crystal & case & functional & remark & result \\
\hline
gas-phase reaction Si(CH3)3(OCH(CH2N(CH3)2)(CH3)) → CH3N(CH3)CH2CHCH2 + Si(CH3)3(OH) & - & r2SCAN+rVV10//PBE0-D3(BJ) & not checked against measurements & ΔH_298K of reaction 70.5 kJ mol⁻¹ \\
formation of IrH(Me-amd)(NH$_2$)(CO) from Ir(Me-amd)(CO) and NH$_3$ by gas-phase oxidative addition & Me-amd: N,N'-dimethylacetamidinate & PBE0-D3(BJ)//ωB97X-D3(BJ) & the same calculation in ωB97M-V missed its lab check on transition metals' reaction enthalpies & 298 K reaction enthalpy -128.4 kJ mol⁻¹ \\
homogeneous gas reaction MoO$_2$Cl$_2$ + HCHO → Mo(HCOO)(OH)Cl$_2$ (addition route) & - & ωB97M-V//ωB97X-D3(BJ) & not checked against measurements & 298 K reaction enthalpy -68.9 kJ mol⁻¹; reaction Gibbs energy Δ$_r$G at 100 °C and 1 bar -16.2 kJ mol⁻¹; reaction Gibbs energy Δ$_r$G at 200 °C and 1 bar -1.8 kJ mol⁻¹; reaction Gibbs energy Δ$_r$G at 300 °C and 1 bar 12.3 kJ mol⁻¹; reaction Gibbs energy Δ$_r$G at 400 °C and 1 bar 26.3 kJ mol⁻¹ \\
ligand redistribution SiH$_2$Cl$_2$(g) + Al(CH$_3$)$_3$(g) → SiHCl$_2$CH$_3$(g) + AlH(CH$_3$)$_2$(g) & - & PBE0-D3(BJ)//ωB97X-D3(BJ) & not checked against measurements & 298 K reaction enthalpy -16.1 kJ mol⁻¹ \\
ligand redistribution IrF$_6$(g) + SiH$_2$Cl$_2$(g) → IrClF$_5$(g) + SiH$_2$ClF(g) & - & PBE0-D3(BJ)//ωB97X-D3(BJ) & not checked against measurements; strong spin-orbit coupling is left out & 298 K reaction enthalpy -77.1 kJ mol⁻¹ \\
gas-phase protolysis CoCp(CO)2 + CH3OH → Co(CH3O)(CO)2 + CpH & - & r2SCAN-D4//ωB97X-D3(BJ) & the same calculation in ωB97M-V missed its lab check on transition metals' reaction enthalpies & 298 K reaction enthalpy 173.2 kJ mol⁻¹ \\
the gas-phase reaction cyclo[CH(CH2CH3)CH2CH2CH2CH2CH2] → cyclo[C(CH2CH3)CH2CH2CH2CH2CH] + H2 & - & optB88-vdW//PBE0-D3(BJ) & not checked against measurements & ΔH_298K of reaction 98.4 kJ mol⁻¹ \\
gas-phase reaction Si(nPr)(OMe)3 → SiH(OMe)3 + propene & - & ωB97M(2)//PBE0-D3(BJ) & not checked against measurements & ΔH_298K for the reaction 126.2 kJ mol⁻¹ \\